First-principles data

According to r2SCAN+rVV10, a (10-13) slab of BaSrAu2Bi2 (P-3m1) has a surface energy σ of 0.71 J m-2.
At the r2SCAN level, a (1 0 0) slab of Zr2AlSi2 (P4/mbm) shows a surface energy σ of 1.34 J m-2.
According to r2SCAN+rVV10, a (21-31) slab of Cs4MgF6 (R-3c) has a surface energy σ of 0.42 J m-2.
According to r2SCAN, the (001) surface of SrZr2Rh3 (P4/mmm) has a surface energy σ of 0.62 J m-2.
At the PBEsol level, a (1 1 1) slab of Li2RhGa (F-43m) shows a surface energy σ of 0.96 J m-2.
At the r2SCAN level, a (0 2 1) slab of AgSn2As3 (Cc) shows a surface energy σ of 0.48 J m-2.
At the r2SCAN+rVV10 level, the (101) surface of La3HgO (Imma) shows a surface energy σ of 1.05 J m-2.
At the r2SCAN+rVV10 level, the (103) surface of MgHgSn2As4 (I-4) shows a surface energy σ of 0.72 J m-2.
According to RPBE, a (1 1 3) slab of Fe3Co4Al (P4/mmm) has a surface energy σ of 2.25 J m-2.
According to r2SCAN, the (110) surface of Mg3ZnS4 (P-43m) has a surface energy σ of 0.64 J m-2.
According to r2SCAN, a (11-21) slab of Hf6FeGa2 (P-62m) has a surface energy σ of 1.93 J m-2.
At the r2SCAN level, a (1 0 1) slab of K3Nb(O2)4 (I-42m) (remark: may be polar) shows a surface energy σ of 0.62 J m-2.
According to r2SCAN, the (110) surface of Ag2BeGeS4 (I-42m) has a surface energy σ of 0.40 J m-2.
According to PBEsol, a (3 1 1) slab of Zr4Ni2N (Fd-3m) (spin polarization neglected) has a surface energy σ of 2.22 J m-2.
At the r2SCAN level, the (102) surface of Ba3SrSb2O9 (P-1) shows a surface energy σ of 1.03 J m-2.
According to RPBE, a (1 1 0) slab of Pt5ZnAl2 (Cmmm) has a surface energy σ of 1.50 J m-2.